Simulation summary

crystal & space group & theory & calculated band gap [eV] \\
\hline
(H3O)UO2(PO4) & P21/c & r2SCAN+rVV10 & 2.4 \\
HgPbCs$_{2}$F$_{6}$ & R$\bar{3}$ & an optimally tuned hybrid with spin-orbit coupling & 5.0 \\
Lu$_{3}$LaO$_{6}$ & Pmc2$_{1}$ & HSE06 & 6.0 \\
AgLuF$_{4}$ & P$\bar{1}$ & HSE06 & 4.5 \\